Calculated properties

r²SCAN gives tetragonal Ni2SrP2 [I4/mmm, #139] a net magnetization of 0.0 μB/atom.